DFT results

| compound | space group | case | functional | remark | surface formation energy [J/m²] |
|---|---|---|---|---|---|
| C4OTi5(001) surface | Immm | 7.6 Å film | DFT-r2SCAN | - | 3.57 |
| LuNaSe2(11-20) surface | R-3m | 4.0 Å film | r2SCAN+SOC | - | 0.61 |
| Ge2Nb2Ni(100) surface | C2/m | 8.6 Å film | r2SCAN+rVV10 | - | 2.22 |
| BiBrO2Sr(010) surface | P21/m | 10.6 Å film | r2SCAN+rVV10 | - | 0.65 |
| V5Ir | Cmmm | (100) surface, 8.5 Å film | HSEsol | doubtful: it includes the strain energy of another functional's geometry | 3.27 |
| CrP2Ru(010) surface | Pmc21 | 12.2 Å film | DFT-PBEsol | - | 2.64 |
| SrO3 | Aea2 | (100) surface, 11.7 Å film | DFT-HSE06 | - | 0.48 |
| Ta6WMo | I4/mmm | (100) surface, 4.6 Å film | DFT-r2SCAN | - | 2.80 |
| PRuSr(100) surface | P4/nmm | 6.0 Å film | DFT-r2SCAN | - | 1.22 |
| As2LaLi3(10-10) surface | P-3m1 | 11.2 Å film | DFT-r2SCAN | - | 1.15 |
| PtTi5Zn2(100) surface | I4/mmm | 5.7 Å film | HISS | doubtful: it includes the strain energy of another functional's geometry | 2.01 |
| Sr2NiCu3Si2 | P3m1 | (11-20) surface, 8.1 Å film | DFT-PBEsol | - | 1.19 |